Calculated properties

When the ligand transfer F* + Ga(CH3)3 → CH3* + GaF(CH3)2, which hands CH3 to a top Si atom (originally bonded to 3 O and 1 F) on α-cristobalite SiO2(101) with an F coverage of 4.9 nm⁻² (cell area 1.63 nm²) is calculated with ωB97M-V//r2SCAN+rVV10 with a CCSD(T) cluster correction (remark: not checked against measurements), the adsorption energy E_ads prior to reaction, with negative values for exothermic adsorption is -0.40 eV, the energy of reaction between the separated reactants and the separated products is 0.10 eV, the reaction energy from the separated reactants to the adsorbed products, before desorption is -0.26 eV and the product desorption energy is 0.37 eV.
We ran rev-vdW-DF2//r2SCAN+rVV10 on the etch step (*Si)(*SiH)SiCl2 + HCl(g) → (*Si)SiCl3 + *SiH2 (HCl breaking the Si-Si chain bond; once the site has reacted with 1 HCl) on Si(110), with one H on each top Si atom (1.25 nm² cell) (remark: not checked against measurements) and found that its adsorption energy ΔE_ads of the unreacted species (more negative = more strongly bound) is -0.21 eV and its ΔE (separated reactants → product) is 0.42 eV.